Simulation summary

When CsPdSe [C2/m] is calculated with r2SCAN meta-GGA, the shear modulus is 8 GPa and the modulus of elasticity in tension is 20 GPa.
When the Ti2RuCu (111) surface [P4/mmm] is calculated with r2SCAN meta-GGA, the surface energy σ is 2.1 J m-2.
We ran an estimate of Ce³⁺'s light (r2SCAN+U ΔSCF and a learned potential's force constants) on BaLuGaO4 [Pnma] and found that its Ce(III) luminescence Stokes shift (est.) is 0.54 eV and its estimated FWHM of each of the two Ce³⁺ emission bands at room temperature is 310 meV.
When a dilute solid solution of copper in ordered Hf0.5Zr0.5N [P63/mmc] is calculated with r2SCAN meta-GGA, the ΔH_sol(Cu) is 1.82 eV, the enthalpy of solution of Cu at saturation is 1.82 eV, the ΔV per Cu atom is -2.2 Å³ and the enthalpy of solution at saturation relative to that from the pure element is 0.00 eV.
We ran r2SCAN+U on Ca3Fe2Si3O12 [Ia-3d] and found that its calculated Eg (direct) is 2.88 eV.
When Ti16NiPt16Ge16 [I-43m] is calculated with r2SCAN meta-GGA, the formation enthalpy is -0.9 eV atom⁻¹.
We ran r2SCAN meta-GGA on Ru3Zn2Si [P-3m1] and found that its largest local moment is 0.51 μ_B, its μ_0M_s is 0.21 T, its abs(P(EF)) is 34 % and its energy of the lowest non-ferromagnetic order relative to the ferromagnetic state is 4 meV per magnetic atom.
When InSiS [R-3m] is calculated with optB86b-vdW, the density is 3.94 g/cm^3 and the energy relative to competing phases is 41 meV atom⁻¹.